Simulation summary

We ran r2SCAN+rVV10 on B in an interstitial position in ordered Ga₀.₅Al₀.₅Sb (P4̄m2) (ordered phase of the alloy) (remark: the guest may have taken a host atom's site) and found that its distance from the B atom to its nearest neighbour, Sb (charge +1) is 2.35 Å.